Simulation summary

ZrAuAl (P-6m2) by PET-OMAD-S (machine-learned potential) => Voigt–Reuss–Hill shear modulus 58.41 GPa, Young's modulus (Voigt–Reuss–Hill average) 151.5 GPa, stiffness matrix element C11 225.5 GPa, stiffness matrix element C12 101.2 GPa, stiffness matrix element C13 94.30 GPa, stiffness matrix element C33 133.8 GPa
SrGeSSe (P4/mmm) by HSE06 => theoretical E_gap 1.08 eV
YCuSSe (Cmm2) by r2SCAN+SOC => formation energy per atom -1.48 eV/atom
Rb2CuBr3Cl (Amm2) by MS-B86bl (remark: not the ground state; doubtful) => hole effective mass (harmonic mean over directions) 1.848 m0
CaTlO6I (P312) by r2SCAN+D3(BJ)-ATM => εs 11.6
AsSe2S3F (P1) by rVV10 => theoretical smallest direct gap 0.947 eV
CdIn2HfO6 (R3) by MACE-MPA-0 (machine-learned potential) (remark: without LO-TO splitting) => maximum zone-center phonon frequency (no LO-TO splitting) 616 cm^-1
WMo2STe3Se2 (Cm) by rev-vdW-DF2 => mean atomic volume 23.9 Å³ per atom
CoPdAgIn (Pmmm), applied [001]–[010] shear of +4.5% by HISS => electronic DOS in a window of about ±0.2 eV centered on the Fermi energy 0.283 states/eV per atom, spin polarisation near the Fermi level -1.78 %, maximum spin magnetic moment on a single atom 2.013 μB, strain-induced change in total energy 5.043 meV atom⁻¹, tangential stress 2.273 GPa
BeCN2 (I-4m2) by LDA => formation energy per atom -0.67 eV/atom
Mg2SCl2 (R-3m) by LDA (remark: without LO-TO splitting) => maximum zone-center phonon frequency (no LO-TO splitting) 398 cm^-1
Zn2HfO4 (Imma) by TASK => theoretical smallest direct gap 4.096 eV
Ta4Cr (R-3m) by r2SCAN+rVV10 => mean atomic volume 16.7 Å³ per atom
Ga2AlAs3 (P3m1) by PBEsol (remark: without LO-TO splitting) => maximum zone-center phonon frequency (no LO-TO splitting) 363 cm^-1
Mg2CdZn3Se6 (P3m1) by PBEsol => theoretical smallest direct gap 1.213 eV
HfTiPd2W2 (Imm2), under uniaxial strain of +2.25% in the [010] direction by PBEsol (remark: without LO-TO splitting) => maximum zone-center phonon frequency (no LO-TO splitting) 284 cm^-1
Al7P4Sb3 (R3m) by r²SCAN => lowest ω_opt(Γ) (< 0 if imaginary) 37.46 cm^-1
Mg2La2Pd (I4/mmm) by HSEsol (remark: without LO-TO splitting) => maximum zone-center phonon frequency (no LO-TO splitting) 223 cm^-1
YScIn2N4 (R-3m), under uniaxial strain of +0.8% in the [0001] direction by HSE06 => theoretical smallest direct gap 3.056 eV
zincblende zinc telluride, +2.4% [110] uniaxial strain, lateral dimensions fixed by Stillinger-Weber (force field) => strain-induced change in total energy 4.199 meV atom⁻¹, uniaxial stress σ (positive in tension) 2.016 GPa
CaPbCdO2ICl (Cm) by r²SCAN => εs 12.3
InGaBi2 (P3m1) by M06-SX => theoretical E_gap 0.00 eV
A15 Ta3Au by TM => electronic DOS in a window of about ±0.2 eV centered on the Fermi energy 1.472 states/eV per atom
MgTaPt2 (P4/mmm) by PBEsol => crystal density 15.77 g/cm³, mean nearest-neighbour (NN) spacing 2.784 Å, lattice parameter along the a axis 2.861 Å, c-axis length 7.659 Å, mean bond length between the Pt site and its 12 nearest neighbours 2.811 Å
LiAg (Fd-3m) by r²SCAN => electronic DOS in a window of about ±0.2 eV centered on the Fermi energy 0.314 states/eV per atom
Cs2CdZnP2 (P-6m2) by HSE06 => formation energy per atom -0.38 eV/atom
RuRhPt2 (P4/mmm) by PET-OMAD-S (machine-learned potential) (remark: without LO-TO splitting) => maximum zone-center phonon frequency (no LO-TO splitting) 217 cm^-1
Ge7SSe5Te (R3m) by PBEsol => lattice parameter along the a axis 3.935 Å, c-axis length 69.17 Å, crystal density 5.708 g/cm³, mean nearest-neighbour (NN) spacing 2.675 Å
TiSi (titanium monosilicide) (P4/mmm), fixed TiAl cell by PBEsol => electronic DOS in a window of about ±0.2 eV centered on the Fermi energy 0.556 states/eV per atom
Mo2Si3C5 (R3m), -1% uniaxial strain along [0001] by HISS => mean atomic volume 11.0 Å³ per atom
Cu2AgZn (P4/mmm) by LDA (remark: doubtful) => average Fermi velocity 10.57 10⁵ m/s
Hf3ZrN4 (Pmm2) by PBEsol => theoretical E_gap 0.00 eV